Computed values

formula & space group & case & functional & remark & result \\
\hline
AgBaS$_{2}$ScTe & Cmcm & - & DFT (PBEsol) & - & highest phonon frequency at q = 0 for the cell used in the calculation 282.5 cm-1 \\
Sc4Zn3CdSn4 & Imm2 & - & PET-MAD-S 1.6 (machine-learned potential) & - & highest phonon frequency at q = 0 for the cell used in the calculation 247.5 cm-1 \\
AsMgPSn & Cc & - & hybrid DFT (HSE06) & - & highest phonon frequency at q = 0 for the cell used in the calculation 354.6 cm-1 \\
InSbSn & F$\bar{4}$3m & - & DFT (r2SCAN) & - & highest phonon frequency at q = 0 for the cell used in the calculation 98.29 cm-1 \\
AgF3 & R-3c & on the lattice of CuF3 & vdW-DF3-opt1 & - & highest phonon frequency at q = 0 for the cell used in the calculation 559.3 cm-1 \\
Au$_{3}$Bi$_{2}$CsK$_{2}$ & R$\bar{3}$m & - & DFT (PBEsol) & - & highest phonon frequency at q = 0 for the cell used in the calculation 161.2 cm-1 \\
Br$_{8}$CsRb$_{3}$ & Cm & - & hybrid DFT (HSE06) & - & highest phonon frequency at q = 0 for the cell used in the calculation 232.2 cm-1; energy relative to the composition-weighted average of CsBr$_{2}$ and RbBr$_{2}$ in their C2/m forms 2.103 meV atom⁻¹ \\
Ba$_{2}$S$_{6}$SnTi & R$\bar{3}$ & - & hybrid DFT (HSE06) & - & highest phonon frequency at q = 0 for the cell used in the calculation 387.1 cm-1 \\
ZrCo2Ge & Immm & - & PET-OMat-S (machine-learned potential) & - & highest phonon frequency at q = 0 for the cell used in the calculation 236.3 cm-1 \\
Cs4Cd2Se3S & Cm & - & hybrid DFT (HSE06) & - & highest phonon frequency at q = 0 for the cell used in the calculation 242.3 cm-1; energy relative to the composition-weighted average of Cs$_{2}$CdS$_{2}$ and Cs$_{2}$CdSe$_{2}$ in their Ibam forms 1.494 meV atom⁻¹ \\
PbSSe$_{2}$TeZn$_{3}$ & Cm & - & hybrid DFT (HSE06) & - & highest phonon frequency at q = 0 for the cell used in the calculation 272.9 cm-1 \\
AlMgMn$_{2}$Sc & I$\bar{4}$m2 & - & PET-OMat-S (machine-learned potential) & - & highest phonon frequency at q = 0 for the cell used in the calculation 367.5 cm-1 \\
A15 IrV$_{3}$ & - & - & PET-MAD-S 1.6 (machine-learned potential) & - & highest phonon frequency at q = 0 for the cell used in the calculation 335.6 cm-1 \\
AlO & I4/mmm & - & hybrid DFT (HSE06) & - & highest phonon frequency at q = 0 for the cell used in the calculation 746.9 cm-1 \\
Cl$_{5}$FNa$_{2}$Sn & Cm & - & DFT (r2SCAN) & - & highest phonon frequency at q = 0 for the cell used in the calculation 451.0 cm-1 \\
tetragonal BLiO$_{2}$ & - & - & SOGGA & - & highest phonon frequency at q = 0 for the cell used in the calculation 961.1 cm-1 \\
AgAsGa$_{2}$Te$_{2}$ & I$\bar{4}$m2 & - & DFT (r2SCAN) & - & highest phonon frequency at q = 0 for the cell used in the calculation 248.4 cm-1 \\
Cl$_{5}$CsGaK & Imm2 & - & DFT (r2SCAN) & - & highest phonon frequency at q = 0 for the cell used in the calculation 353.0 cm-1 \\
BaEuGe$_{4}$Ir$_{2}$Ru$_{2}$ & C222 & - & MACE-MPA-0 (machine-learned potential) & - & highest phonon frequency at q = 0 for the cell used in the calculation 240.1 cm-1; energy relative to the composition-weighted average of BaRuIrGe$_{2}$ and EuRuIrGe$_{2}$ in their I$\bar{4}$m2 forms 23.29 meV atom⁻¹ \\
Ca$_{2}$MnN$_{2}$ & C2/m & - & MACE-MPA-0 (machine-learned potential) & not the ground state & highest phonon frequency at q = 0 for the cell used in the calculation 563.2 cm-1 \\
PtS$_{4}$Sn & C2/m & - & HSE06+D3(BJ) & - & highest phonon frequency at q = 0 for the cell used in the calculation 362.3 cm-1 \\
AsGa$_{2}$P & Cmmm & - & hybrid DFT (HSE06) & - & highest phonon frequency at q = 0 for the cell used in the calculation 389.1 cm-1; energy relative to the composition-weighted average of GaAs and GaP in their P42/mnm forms 4.341 meV atom⁻¹ \\
AgAs$_{3}$GeSi & P1 & - & SevenNet-0 (machine-learned potential) & - & highest phonon frequency at q = 0 for the cell used in the calculation 335.6 cm-1 \\
AlGaS$_{4}$Sr & I222 & - & optB88-vdW & - & highest phonon frequency at q = 0 for the cell used in the calculation 458.0 cm-1; energy relative to the composition-weighted average of SrAl$_{2}$S$_{4}$ and SrGa$_{2}$S$_{4}$ in their I422 forms 1.388 meV atom⁻¹ \\
Br$_{2}$ClIn & C2 & - & rVV10 & - & highest phonon frequency at q = 0 for the cell used in the calculation 239.4 cm-1; energy relative to the composition-weighted average of InCl$_{3}$ and InBr$_{3}$ in their C2/m forms 2.081 meV atom⁻¹ \\
BaI$_{4}$Sr & R$\bar{3}$m & - & HSE12 & - & highest phonon frequency at q = 0 for the cell used in the calculation 93.57 cm-1 \\
TiSnO4 & I-4m2 & - & rigid-ion Morse (force field) & - & highest phonon frequency at q = 0 for the cell used in the calculation 886.9 cm-1; energy relative to the composition-weighted average of TiO$_{2}$ and SnO$_{2}$ in their I41/amd forms 12.22 meV atom⁻¹ \\
N-phase NaNbO$_{3}$ & - & - & DFT (PBEsol) & - & highest phonon frequency at q = 0 for the cell used in the calculation 903.2 cm-1 \\
AlCuSeTe & I2$_{1}$2$_{1}$2$_{1}$ & - & DFT (r2SCAN) & - & highest phonon frequency at q = 0 for the cell used in the calculation 339.4 cm-1 \\
HfPtS$_{3}$Se & P3m1 & - & rVV10 & - & highest phonon frequency at q = 0 for the cell used in the calculation 320.2 cm-1 \\
F$_{3}$W & C2/m & - & rVV10 & - & highest phonon frequency at q = 0 for the cell used in the calculation 566.1 cm-1 \\
K3Lu3Se2S4 & C2/m & - & hybrid DFT (HSE06) & - & highest phonon frequency at q = 0 for the cell used in the calculation 264.2 cm-1; energy relative to the composition-weighted average of KLuSe$_{2}$ and KLuS$_{2}$ in their P$\bar{3}$m1 forms 4.697 meV atom⁻¹ \\